Simulation summary

Compound	Space group	Method	Computed bandgap energy [eV]
LiCu2VS4	P222	DFT-r2SCAN	1.21
Ca4SbBr5	P2/m	DFT-HSE06	2.08
rhombohedral Pb3Ge10Te10S3	R3	DFT-HSE06	0.99
YMg5Al9C10	P1	DFT-HSE06	2.27
cubic MgHg3Se4	P-43m	DFT-HSE06	0.76
tetragonal SrLaAlO4	I4mm	DFT-HSE06	4.60
KScSi	P4/nmm	DFT-HSE06	1.30
orthorhombic Rb2PtAs2	Cmcm	DFT-HSE06	1.17
cubic (SF3)(BF4)	I23	DFT-HSE06	7.89
Bi2ZnO4	P42/mbc	r2SCANh	3.48
trigonal NaAg3Ti2Se6	P31m	DFT-HSE06	1.07
triclinic Sr2Sn2V4WMoO22	P1	DFT-r2SCAN	2.99